DFT results

B3LYP-D4/C-PCM with 12 explicit outer waters run on [Ca(C6H6O7)(H2O)5](aq), dodecahedral, singlet, ligand bound by 1 alcohol OH and 2 carboxyl O, protonated at carboxyl O and coordinated alcohol O; ligand, in any protonation state: citrate finished: avg. d(Ca–O_carboxyl) = 2.415 Å, mean Ca–OH(alcohol) bond length = 2.540 Å, Ca–water bond distance (avg.) = 2.506 Å, hydrogen-bond number N_HB (donor: solute, acceptor: outer waters) = 9, H-bond count with outer waters (solute as acceptor) = 9